Calculated properties

At the PBEsol level, In₃PAs₂(100) in Imm2 (film thickness 6.4 Å) shows a conduction band minimum below the vacuum level of 4.6 eV.

At the HSEsol level, a sheet of SnSSe in P3m1 (5 layers) (remark: doubtful) shows a conduction band minimum below the vacuum level of 5.5 eV.